| Crystal | Space group | System | Functional | Remark | Result | observed |
|---|---|---|---|---|---|---|
| BaGe2 | Pnma | Tl substituting for Ge (site 1 of 3), 1 in 32 | HSE06 hybrid DFT | doubtful: it includes the strain energy of another functional's geometry | substitution energy 1.11 eV | - |
| La₃Se₂S | P-3m1 | point defect O_S, 1 of 4 replaced | MACE-MPA-0 (machine-learned potential) | - | substitution energy -0.67 eV | - |
| LiCdPSe₄ (100) surface | I-4 | t_film = 12.4 Å | DFT (PBEsol) | - | ionization potential 5.83 eV | - |
| CaMn4Ge6 | I-42m | (100) surface, 9.5 Å film | HSE06 hybrid DFT | doubtful: it includes the strain energy of another functional's geometry | surface energy 0.49 J/m² | - |
| calcium platinum gold oxide CaPt₂AuO₆ | C2/m | point defect F_O (3-fold site), 1 of 18 replaced | HSE06 hybrid DFT | doubtful: it includes the strain energy of another functional's geometry | substitution energy 0.24 eV | - |
| MoMnFeAl | F-43m | (110) surface, 8.2 Å film | DFT (PBEsol) | - | work function 4.85 eV | - |
| TiSi7C8 | Cm | neutral C-on-Si antisite (site 5 of 7), 64-atom cell | optB88-vdW | - | theoretical widest gap near the Fermi level 1.683 eV; theoretical gap between filled and empty levels 1.683 eV | - |
| calcium vanadium oxide CaV₃O₈ | C2/m | - | HSE06 hybrid DFT | - | largest spin moment on one atom 0.831 μB | - |
| Y₈ZnP₃Te₄ | R-3m | neutral point defect V_Y (next to 3 P and 3 Te), pure-element reservoirs, 32-atom supercell | PET-MAD-S 1.6 (machine-learned potential) | - | defect formation energy 3.16 eV | - |
| barium thorium silver selenide Ba₂ThAg₂Se₅ | C2/m | (010) surface plane, t_film = 4.3 Å | r2SCAN+SOC | doubtful: it includes the strain energy of another functional's geometry | surface energy 0.54 J/m² | - |
| gallium tantalum oxide GaTaO₄ | Pnc2 | neutral point defect V_Ta, pure-element reservoirs, 24-atom supercell | DFT (PBEsol) | - | defect formation energy 17.73 eV | - |
| intermetallic Mn₃ReAu₄Ga₈ | Fmm2 | - | DFT (PBEsol) | - | mean distance from Re to its 12 nearest neighbours 2.716 Å | - |
| tantalum sulfide TaS₂ | - | point defect As_S in a sheet, 1 of 24 replaced | r2SCAN meta-GGA | doubtful | substitution energy 1.69 eV | - |
| cesium manganese tin telluride Cs₂MnSnTe₄ | Fddd | (001) surface plane, t_film = 6.3 Å | HSE06 hybrid DFT | - | ionization potential 4.79 eV | - |
| scandium zirconium titanium phosphide ScZrTi₂P₂ | I4mm | neutral point defect V_Ti, 30-atom simulation cell | DFT-LDA | - | density of states within about 0.4 eV of the Fermi level 0.777 states/eV per atom | - |
| intermetallic MgTi₂Nb | P4/mmm | point defect Zr_Ti, 1 of 16 replaced | DFT (PBEsol) | - | substitution energy 0.05 eV | - |
| GdMnSb₂O₈ | P2 | - | PBEsol+U | - | largest spin moment on one atom 6.848 μB | - |
| Cd₃Se₂Te | I-4m2 | - | HSE06 hybrid DFT | - | lattice constant a 4.452 Å; lattice constant c 18.78 Å | - |
| Sc₂PBi (11-20) surface | P6₃/mmc | t_film = 9.4 Å | r2SCAN meta-GGA | - | mean distance to the nearest neighbour 2.675 Å; distance between the film's outermost nuclei 8.472 Å; shortest distance between two atoms 2.555 Å | - |
| TiHf2NbC4 | P2/m | neutral C vacancy (next to 3 Hf, 2 Nb and 1 Ti), 32-atom cell, from the pure elements | DFT (PBEsol) | - | defect formation energy 0.98 eV | - |
| Cu₂SiS₃ | Cm | - | DFT (PBEsol) | - | theoretical widest gap near the Fermi level 1.205 eV; theoretical gap between filled and empty levels 1.205 eV | Cu2SiS3 (phase not stated): band gap 2.56 eV |
| scandium titanium oxide ScTiO | P4/nmm | - | LDA+U | - | density of states within about 0.2 eV of the Fermi level 0.713 states/eV per atom | - |
| La4Pt3Pb | Pmm2 | - | r2SCAN meta-GGA | - | density of states within about 0.4 eV of the Fermi level 0.629 states/eV per atom | - |
| Ca2ZnO3 | Cmc21 | (100) surface, 11.2 Å film | HSE06 hybrid DFT | - | ionization potential 4.17 eV | - |